{"compound": "Ga2AlAs3 (gallium aluminum arsenide)", "space_group": "#146", "system": "Ge-on-Al substitution (site 1 of 2), 1/8 substitution", "method": "DFT (PBEsol)", "remark": "doubtful", "net magnetic moment of the simulation cell (spin only) [μ_B]": 0.186, "largest single-site spin moment (m_max) [μ_B]": 0.022}
{"compound": "t-NbLaO4", "system": "Ge-on-Nb substitution, 1/8 substitution", "method": "r2SCAN+rVV10", "net magnetic moment of the simulation cell (spin only) [μ_B]": 1, "largest single-site spin moment (m_max) [μ_B]": 0.138}
{"compound": "CrV2WN4 (chromium vanadium tungsten nitride)", "space_group": "#187", "system": "neutral missing vanadium atom, cell size N_atoms = 32", "method": "hybrid DFT (HSE06)", "remark": "doubtful", "net magnetic moment of the simulation cell (spin only) [μ_B]": 0.222, "largest single-site spin moment (m_max) [μ_B]": 2.473}
{"compound": "Ba3WO6 (barium tungsten oxide)", "space_group": "#14", "system": "N-on-O substitution (site 1 of 3), 4.17% N-doped", "method": "DFT (PBEsol)", "net magnetic moment of the simulation cell (spin only) [μ_B]": 1, "largest single-site spin moment (m_max) [μ_B]": 0.592}
{"compound": "CuSrSF", "space_group": "#129", "system": "Bi-on-S substitution, 1/8 substitution", "method": "hybrid DFT (HSE06)", "remark": "doubtful", "net magnetic moment of the simulation cell (spin only) [μ_B]": 1}
{"compound": "LaCO", "space_group": "C2/m", "system": "P substituting for C, 1 in 8", "method": "r2SCAN+D3(BJ)-ATM", "net magnetic moment of the simulation cell (spin only) [μ_B]": 1, "largest single-site spin moment (m_max) [μ_B]": 0.212}
{"compound": "InGa7TeSe7", "space_group": "P3m1", "system": "Cl substituting for Se (site 3 of 7), 1 in 21", "method": "r2SCAN+D3(BJ)", "remark": "doubtful", "net magnetic moment of the simulation cell (spin only) [μ_B]": 0.333, "largest single-site spin moment (m_max) [μ_B]": 0.024}
{"compound": "MoWS3Se", "system": "In-on-W substitution in a sheet, 1/6 substitution", "method": "WC", "net magnetic moment of the simulation cell (spin only) [μ_B]": 0.972, "largest single-site spin moment (m_max) [μ_B]": 0.129}
{"compound": "antifluorite Mg2Ge", "system": "Nb-on-Mg substitution, 1/32 substitution", "method": "vdW-DF2", "remark": "doubtful: the moment doesn't fit the electron count, so bands are partly filled on this k-mesh", "net magnetic moment of the simulation cell (spin only) [μ_B]": 1.324, "largest single-site spin moment (m_max) [μ_B]": 0.719}
{"compound": "Mn2V3O8 (manganese vanadium oxide)", "space_group": "#12", "system": "neutral Mn on the vanadium site (site 1 of 2), cell size N_atoms = 26", "method": "hybrid DFT (HSE06)", "net magnetic moment of the simulation cell (spin only) [μ_B]": 28, "largest single-site spin moment (m_max) [μ_B]": 4.554}
{"compound": "ScGaAlN3 (scandium gallium aluminum nitride)", "space_group": "#156", "system": "Ti-on-Sc substitution, 1/4 substitution", "method": "DFT (PBEsol)", "remark": "doubtful", "net magnetic moment of the simulation cell (spin only) [μ_B]": 0.122, "largest single-site spin moment (m_max) [μ_B]": 0.066}
{"compound": "Na2Al2SSe3", "space_group": "C2", "system": "Sb substituting for S, 1 in 6", "method": "SCAN", "net magnetic moment of the simulation cell (spin only) [μ_B]": 1, "largest single-site spin moment (m_max) [μ_B]": 0.304}
{"compound": "CuH3NCl", "space_group": "#199", "system": "neutral missing Cl atom, cell size N_atoms = 48", "method": "r2SCAN+D3(BJ)-ATM", "net magnetic moment of the simulation cell (spin only) [μ_B]": 1, "largest single-site spin moment (m_max) [μ_B]": 0.129}
{"compound": "ordered Ba0.5Ca0.5O", "space_group": "#62", "system": "Rb-on-Ba substitution, 1/8 substitution", "method": "DFT (PBEsol)", "remark": "doubtful: the moment doesn't fit the electron count, so bands are partly filled on this k-mesh", "net magnetic moment of the simulation cell (spin only) [μ_B]": 0.778, "largest single-site spin moment (m_max) [μ_B]": 0.163}
{"compound": "Rb2PdO2 (rubidium palladium oxide)", "space_group": "#36", "system": "Ba-on-Rb substitution (4-fold site), 1/12 substitution", "method": "MGGAC", "net magnetic moment of the simulation cell (spin only) [μ_B]": 1.002, "largest single-site spin moment (m_max) [μ_B]": 0.407}
{"compound": "K2AuBi intermetallic", "space_group": "#63", "system": "Ge-on-Bi substitution, 1/8 substitution", "method": "DFT (PBEsol)", "net magnetic moment of the simulation cell (spin only) [μ_B]": 1, "largest single-site spin moment (m_max) [μ_B]": 0.183}
{"compound": "Sr2TeBr2", "space_group": "#164", "system": "S-on-Br substitution, 1/12 substitution", "method": "vdW-DF-cx", "remark": "doubtful", "net magnetic moment of the simulation cell (spin only) [μ_B]": 0.349, "largest single-site spin moment (m_max) [μ_B]": 0.118}
{"compound": "Ta2BaAs2O11", "space_group": "#166", "system": "Ge-on-As substitution, 25% Ge-doped", "method": "DFT (r2SCAN)", "net magnetic moment of the simulation cell (spin only) [μ_B]": 1}
{"compound": "ordered Cs1.5Rb0.5Te", "space_group": "#115", "system": "neutral missing Cs atom (site 1 of 3), cell size N_atoms = 24", "method": "DFT (PBEsol)", "remark": "doubtful: the moment doesn't fit the electron count, so bands are partly filled on this k-mesh", "net magnetic moment of the simulation cell (spin only) [μ_B]": 0.799, "largest single-site spin moment (m_max) [μ_B]": 0.101}
{"compound": "cubic Y2O3", "system": "P-on-O substitution, 1/24 substitution", "method": "vdW-DF-C09", "net magnetic moment of the simulation cell (spin only) [μ_B]": 1, "largest single-site spin moment (m_max) [μ_B]": 0.509}
{"compound": "ordered Ga0.75Al0.25P", "space_group": "#2", "system": "neutral P interstitial, cell size N_atoms = 32", "method": "PBEsol+D3", "remark": "doubtful", "net magnetic moment of the simulation cell (spin only) [μ_B]": 0.269, "largest single-site spin moment (m_max) [μ_B]": 0.045}
{"compound": "AlSb (aluminum antimonide)", "system": "Ta-on-Al substitution, 1/27 substitution", "method": "DFT (PBEsol)", "net magnetic moment of the simulation cell (spin only) [μ_B]": 2, "largest single-site spin moment (m_max) [μ_B]": 1.111}
{"compound": "CoPt3 intermetallic", "space_group": "#221", "system": "Ta-on-Co substitution, 1/8 substitution", "method": "AM05", "remark": "doubtful", "net magnetic moment of the simulation cell (spin only) [μ_B]": 19.7}
{"compound": "CrSnO2 (chromium tin oxide)", "space_group": "#194", "system": "neutral missing Sn atom, cell size N_atoms = 32", "method": "DFT (PBEsol)", "net magnetic moment of the simulation cell (spin only) [μ_B]": 23.06, "largest single-site spin moment (m_max) [μ_B]": 2.515}